Calculated properties

Crystal & Symmetry & Functional & Result \\
\hline
CmFeC2 & Amm2 & DFT (r2SCAN) & Bader basin volume averaged over Cm sites 18.3 Å^3; average volume of iron atoms by Bader partitioning 12.2 Å^3; average volume of carbon atoms by Bader partitioning 10.9 Å^3 \\
C$_{13}$H$_{12}$ClN$_3$O$_4$ & C2/c, monoclinic & r2SCAN+rVV10 shifted to the HSE06 gap & static index of refraction (electronic only) 2.02; electronic part of the relative permittivity (ε$_{el}$) 4.09; index of refraction n for 589 nm light 2.33; optical birefringence (λ → ∞) 0.984; birefringence Δn at 589 nm 1.611; direct optical absorption onset E$_{onset}$ at 1 μm⁻¹ 2.73 eV \\
Ba2Tb2Cu2Ti2O11 & P4/mmm & DFT (r2SCAN) & total magnetization excluding 4f moments 0.00 μB per formula unit \\
NpNa$_2$KO$_4$ & Fmmm, orthorhombic & r2SCAN+U & calculated band-gap energy 2.1 eV \\